Calculated properties

formula; system; theory; remark; result
amorphous In-Ga-O with In:Ga = 1:5; "O atom (bonded to 1 In and 2 Ga; 3.87 Å from the defect) at interstitial H (charge -1; as H on metal; nearest metals Ga at 1.5 Å, Ga at 2.7 Å, Ga at 2.9 Å, In at 3.2 Å and Ga at 3.3 Å)"; r²SCAN; "such values missed their lab check; a learned potential made the glass; usually not the lowest form at this charge; includes a lasting rearrangement of the glass"; "¹⁷O NMR quadrupolar coupling parameter C_Q 5.05 MHz; EFG asymmetry parameter η 0.14"
amorphous In-Ga-Zn oxide (In:Ga:Zn = 2:1:3); "Zn atom (bonded to 4 O; 3.98 Å from the defect) at an O vacancy holding two H (charge +2; as one H on metal and a hydroxyl; the missing O was bonded to 3 In and 1 Zn; nearest metals In at 2.1 Å, In at 2.1 Å, Zn at 2.5 Å, In at 2.6 Å and Zn at 3.2 Å)"; r²SCAN; "not checked against measurements; a learned potential made the glass; without the cell's charged background, about 0.2 eV higher per unit of positive charge; with the core hole its sign may differ"; "Zn 1s BE shift (initial state only) vs. mean Zn BE of the defect-free film 0.17 eV; defect-induced initial-state shift in the Zn 1s binding energy of the same atom 0.02 eV"
gas-phase ion-pair formation e⁻ + Mn(EtCp)(OH) → Mn(OH)⁺ + EtCp⁻ + e⁻; -; B2GP-PLYP-D3(BJ)//ωB97X-D3(BJ); not checked against measurements; thermodynamic threshold (T = 0 K) 8.96 eV
slab model of the monoclinic Hf0.5Zr0.5O2 (101) surface (P21/c, free-standing, 8 cation layers); Hf and Zr in alternate planes, with 3 H2O taken up on each face per 41 Å² cell; r²SCAN on r²SCAN+rVV10 geometries; not checked against measurements; total energy referenced to the bulk monoclinic (P21/c) crystal and isolated H2O molecules at T = 0 K -1.0 meV per cation